DFT results

Compound, Space group, Case, Theory, Plasma frequency of the conduction electrons [eV]
rhombohedral Ba3Mg2Au2Te2, #166, "wavelength: 450, thickness: 10", "r2SCAN+rVV10, from the optical spectrum", 2.29
Na2Ta2O5, P42/mmc, -, "r2SCAN, from the optical spectrum", 3.78
cubic Pd6Tl2B, #225, -, "r2SCAN, from the optical spectrum", 4.13
epsilon-Ti2N, P42/mnm, -, "r2SCAN+rVV10, from the optical spectrum", 3.97
NaAcBi2Te, P4/nmm, "wavelength: 633, thickness: 10", "r2SCAN+rVV10, from the optical spectrum", 5.54
TlPbTe2Cl2, Cmcm, -, "r2SCAN+rVV10, from the optical spectrum", 5.22
rhombohedral TlBa2TeO6, #148, -, "r2SCAN, from the optical spectrum", 1.67
trigonal Li3TlCl2, #164, -, "r2SCAN+rVV10, from the optical spectrum", 4.01
orthorhombic IrOBr2, #71, -, "r2SCAN, from the optical spectrum", 4.15
Sc2PtAg, Fm-3m, "wavelength: 633, thickness: 10", "PBEsol, from the optical spectrum", 5.17
BaMoN2, P4/nmm, -, "r2SCAN, from the optical spectrum", 2.57
rhombohedral Li12Zn3Al3Sn2, #160, -, "r2SCAN, from the optical spectrum", 5.14
CaMgAg, P-62m, -, "r2SCAN, from the optical spectrum", 4.77
rhombohedral BaYTe2, #166, -, "r2SCAN+rVV10, from the optical spectrum", 3.83
trigonal Li5Pt3Sb3, #156, -, "r2SCAN, from the optical spectrum", 4.71
hexagonal Ca2PdSiC6, #187, "wavelength: 633, thickness: 10", "PBEsol, from the optical spectrum", 3.98
rhombohedral Ca3CuZr2N4, #160, -, "r2SCAN+rVV10, from the optical spectrum", 2.64
orthorhombic YAlC, #63, -, "r2SCAN, from the optical spectrum", 3.77
trigonal Lu3ScS2Cl4, #156, -, "r2SCAN+rVV10, from the optical spectrum", 3.30
CaBiI, P4/nmm, -, "r2SCAN+rVV10, from the optical spectrum", 5.24
tetragonal ScNi2Si3, #139, -, "r2SCAN, from the optical spectrum", 4.02
orthorhombic Ca4Ga3Si5, #42, -, "r2SCAN, from the optical spectrum", 4.17
rhombohedral SrAl6Si4, #167, -, "r2SCAN, from the optical spectrum", 4.31
hexagonal Zr6ReSb2, #189, "wavelength: 633, thickness: 10", "PBEsol, from the optical spectrum", 2.62